r2SCAN+rVV10 gives a neutral P vacancy in B2NP (R3m) (28-atom cell) a net μ$_{spin}$ per cell of 1 μB and a largest single-site spin moment (m$_{max}$) of 0.388 μB.

DFT (PBEsol) gives Ti2Nb2CN3 (I4/mmm) an electronic density of states near the Fermi level (within about 0.4 eV) of 0.419 states/eV per atom and an alloy formation enthalpy from the P4/mmm parent compounds TiNbN$_{2}$ and TiNbC$_{2}$ of -27.87 meV per atom.

DFT (PBEsol) gives a (110)-oriented surface of zinc blende Si$_{0.5}$Ge$_{0.5}$ (No. 216) (5.9 Å film, hydrogen-capped) an ionization energy of 4.69 eV.

PET-MAD-S 1.6 (machine-learned potential) gives LaThW2B8 (Amm2) a V/N of 11.3 Å3/atom.